We ran LDA on ordered SnPbSe₀.₅Te₁.₅ (R3m) (remark: doubtful: the gap is so narrow that the bands may be inverted) and found that its conduction-band effective mass is 0.10 m0.
We ran r2SCAN on FrAu3S2 (P-3m1) and found that its conduction-band effective mass is 0.36 m0.
We ran r2SCAN on BIn₃N₅Sc (R3m) and found that its conduction-band effective mass is 0.14 m0.
When Ca2Zn3Se3TeS (Cm) is calculated with PBEsol, the conduction-band effective mass is 0.17 m0.